Calculated properties

LDA predicts that GdInS$_2$ (#166) has a largest local magnetic moment (spin contribution) of 6.904 Bohr magnetons.
TASK predicts that NiTa2Cl12 (P-1) has a largest local magnetic moment (spin contribution) of 1.624 Bohr magnetons.